First-principles data

| Compound | Symmetry | Method | Remark | Result |
|---|---|---|---|---|
| Ba3Pd2PaO9 | P-3m1 | r²SCAN | - | nearest neighbours (Pd–O) 2.05 Å; nearest neighbours (Pa–O) 2.14 Å; nearest neighbours (Ba–O) 2.75 Å |
| C12H30O24Sm2 | P-1 | r²SCAN+rVV10 | 4f levels left out | energy above hull 88 meV/atom; density 2.23 g/cm³ |